crystal	space group	theory	refractive index at 589 nm (at 37° from b)	refractive index at 589 nm (nearly perpendicular to the bc plane)	refractive index at 589 nm (at 31° from c)
PbNa₃CsO₄	No. 2	r²SCAN shifted to the HSE06 gap	1.89	1.90	1.91